Simulation summary

formula  space group  case  functional  remark  formation energy [eV atom⁻¹]
intermetallic LuIn2  No. 191  -  GGA-PBEsol  -  -0.36
intermetallic Fe7Al  No. 139  -  HSE  doubtful: it includes the strain energy of another functional's geometry  0.01
intermetallic NbCo2Al3  No. 123  -  HSE  doubtful: it includes the strain energy of another functional's geometry  -0.44
Tl2PdF3Br  Amm2  -  r²SCAN  -  -1.48
CaS2  Pa-3  -  rev-vdW-DF2  -  -1.52
intermetallic AgCu3Sn3  No. 107  -  r²SCAN  doubtful: it includes the strain energy of another functional's geometry  0.17
As2 B7 In1 P6  No. 156  -  RPA@r2SCAN  -  -0.33
intermetallic ZrPdCuIn  No. 216  -  RPA@r2SCAN  -  -0.56
intermetallic YCdAl  No. 194  -  PET-OMat-S (machine-learned potential)  -  -0.39
CsRhSe2  R-3m  -  DFT-LDA  -  -0.79
Ge1 Hf1 O8 Zr2  No. 139  -  HSE  doubtful: it includes the strain energy of another functional's geometry  -2.89
Hf1 N2 Si1 Zr4  No. 187  -  r²SCAN  -  -1.12
intermetallic LaRuZn  No. 189  -  optB88-vdW  doubtful: it includes the strain energy of another functional's geometry  -0.31
Al3 B2 In2 Sb7  No. 160  -  TM  -  0.28
B1 Cs1 F2 H2  No. 115  Pmm2 ordering, 0% unlike pairs  GGA-PBEsol  -  -1.73
intermetallic LiTaPt2  No. 123  -  HSE  doubtful: it includes the strain energy of another functional's geometry  -0.74